formula  space group  method  ΔE_mix vs. Im3̄m Mn₅Ge₃ and Im3̄m Fe₅Ge₃ [meV per atom]  isotropic Poisson ratio (VRH)  longitudinal wave speed cL in a polycrystal [km s⁻¹]  transverse acoustic velocity vT in polycrystalline form [km s⁻¹]  Debye temperature from elastic constants [K]
cubic manganese iron germanide MnFe₄Ge₃  Im3̄m  rVV10  -41.17  0.287  6.159  3.366  489.4